At the DFT-PBEsol level, GaSb shows a cell volume per atom of 28.5 Å³ per atom. At the DFT-PBEsol level, Cd2Mn3O5 (space group I4/mmm) shows a cell volume per atom of 11.8 Å³ per atom. At the DFT-PBE level, Pb₆SeS₅ (space group No. 12) (+1.5% equibiaxial strain in (010)) shows a cell volume per atom of 28.1 Å³ per atom. According to MACE-MPA-0 (machine-learned potential), PtNi3Ga4 (space group R3) has a ΔHf of -0.47 eV atom⁻¹.